Simulation summary

Q: What does HISS give for Ti<sub>4</sub>N<sub>2</sub>PSb (space group P-6m2, hexagonal)?
A: The DOS near E<sub>F</sub> (about ±0.4 eV) is 0.388 states/eV per atom.

Q: What does HSE06 hybrid DFT give for MgHgSe<sub>2</sub> (space group Cm, monoclinic)?
A: The mean atomic volume is 28 A^3/atom.

Task: estimate the DFT (PBEsol) result for SrTaNO<sub>2</sub> (space group I4cm, tetragonal).
Answer: average electron effective mass 0.51 m_0

Task: estimate the HSE06 hybrid DFT result for Ti<sub>Zr</sub> (site 2 of 2) in CaSc<sub>2</sub>Zr<sub>3</sub>N<sub>6</sub> (space group P-1, triclinic) (1/9 substitution).
Answer: DOS near E<sub>F</sub> (about ±0.4 eV) 0.181 states/eV per atom

Task: estimate the DFT (PBEsol) result for a (010) slab of Pb<sub>4</sub>SnSe<sub>2</sub>Te<sub>3</sub> (space group Cm, monoclinic) (6.7 Å thick film).
Answer: ionization potential (IP) 4.4 eV

Q: What does r2SCAN meta-GGA give for a neutral Ti vacancy (site 3 of 3) in Ti3VSi2Ge2 (space group Pmmm) (32-atom cell, from the pure elements)?
A: The formation enthalpy is 2.1 eV.

Q: What does HSE06 hybrid DFT give for Ba<sub>Y</sub> in A-type yttrium oxide (1/18 substitution)?
A: The calculated largest energy gap near the Fermi level is 5.377 eV, the calculated highest occupied to lowest unoccupied eigenvalue gap is 0.190 eV, the net magnetic moment of the simulation cell (spin only) is 1 μ_B and the highest spin moment of any atom is 0.251 μ_B.
In the lab, undoped Y2O3 (Ia-3) shows a band gap of 5.7 eV.

Task: estimate the rev-vdW-DF2 result for Mo<sub>3</sub>S<sub>2</sub>Se<sub>4</sub> (space group Cm, monoclinic).
Answer: mean atomic volume 20 A^3/atom

Q: What does HISS give for pyrite-type PdN2 (space group Pa-3)?
A: The calculated largest energy gap near the Fermi level is 1.740 eV and the calculated highest occupied to lowest unoccupied eigenvalue gap is 1.740 eV.

Task: estimate the rev-vdW-DF2 result for Bi3SbS2Se2Te2 (space group Cm).
Answer: mean atomic volume 30 A^3/atom

Task: estimate the PET-OMAD-S (machine-learned potential) result for InGa5Al2N2P6 (space group Cm).
Answer: arithmetic mean of the Voigt and Reuss shear moduli 41.64 GPa, VRH Young's modulus 107.9 GPa, frequency of the highest optical mode at Γ in the computed cell 579.1 cm-1, ΔE<sub>mix</sub> vs. R3m Ga<sub>3</sub>AlNP<sub>3</sub> and R3m In<sub>3</sub>AlNP<sub>3</sub> 22.43 meV per atom, polycrystalline Poisson's ratio ν (Hill average) 0.296 and empirically predicted hardness H<sub>V</sub> 6.287 GPa

Task: estimate the r2SCAN meta-GGA result for v<sub>Sr</sub><sup>0</sup> in Sr<sub>2</sub>Pt<sub>3</sub>PdAl<sub>4</sub> (space group P-4m2, tetragonal) (30-atom host supercell).
Answer: DOS near E<sub>F</sub> (about ±0.4 eV) 0.437 states/eV per atom

Q: What does HSE06 hybrid DFT give for Sn<sub>11</sub>Si (space group C2, monoclinic)?
A: The median ħω of optical transitions is 2.129 eV.

Q: What does r2SCAN meta-GGA give for Cu<sub>2</sub>ZrSSeTe (space group C2/m, monoclinic)?
A: The average electron effective mass is 0.80 m_0.

Q: What does SOGGA give for a neutral Cd-on-Pb antisite in PbCdSnS3 (space group P3m1) (24-atom cell, from the pure elements)?
A: The formation enthalpy is 0.1 eV.

Task: estimate the PET-MAD-S 1.6 (machine-learned potential) result for Ga<sub>2</sub>Al<sub>10</sub>AsP<sub>7</sub>Sb<sub>4</sub> (space group Cm, monoclinic).
Answer: isotropic aggregate V<sub>P</sub> 5.784 km/s, polycrystalline transverse sound velocity 3.267 km/s and θ<sub>D</sub> from the mean sound velocity 377.9 K

Task: estimate the r2SCAN meta-GGA result for iridium monoboride (space group P-6m2, hexagonal).
Answer: a 3.033 Å and unit-cell edge length c 2.700 Å
Measurements on it find a = 2.815, c = 2.823 Å (WC type).

Q: What does PET-MAD-S 1.6+D3(BJ) (machine-learned potential) give for Cs<sub>3</sub>Ag<sub>3</sub>As<sub>2</sub> (space group R-3m, rhombohedral)?
A: The formation energy from the elements is -0.4 eV/atom.

Q: What does MS2 give for Ir<sub>Al</sub> in PdAl (space group P2<sub>1</sub>3, cubic) (1/16 substitution) (remark: doubtful: it includes the strain energy of another functional's geometry)?
A: The energy of substitution is 2.9 eV.

Task: estimate the r2SCAN+rVV10 result for Sb<sub>Bi</sub> (next to 6 Te) in GeBi<sub>4</sub>STe<sub>6</sub> (space group P-3m1, trigonal) (1/12 substitution).
Answer: energy of substitution 0.3 eV

Q: What does HSE06 hybrid DFT give for Sr<sub>2</sub>Ca<sub>3</sub>Bi<sub>2</sub>O<sub>2</sub> (space group P-4m2, tetragonal) (remark: doubtful: it includes the strain energy of another functional's geometry)?
A: The ΔE<sub>mix</sub> vs. P4/mmm Sr<sub>5</sub>Bi<sub>2</sub>O<sub>2</sub> and P4/mmm Ca<sub>5</sub>Bi<sub>2</sub>O<sub>2</sub> is 9.672 meV per atom.

Q: What does r2SCAN meta-GGA give for Ta substituting for V in L10 VIr (space group P4/mmm) (1 in 16)?
A: The DOS near E<sub>F</sub> (about ±0.4 eV) is 0.974 states/eV per atom.

Task: estimate the DFT (PBEsol) result for NaLiMgCoF<sub>6</sub> (space group R3, rhombohedral).
Answer: polycrystalline transverse sound velocity 3.145 km/s and θ<sub>D</sub> from the mean sound velocity 469.7 K

Task: estimate the r2SCAN meta-GGA result for YbCr<sub>2</sub>Si<sub>2</sub> (space group I4/mmm, tetragonal).
Answer: mean atomic volume 16 A^3/atom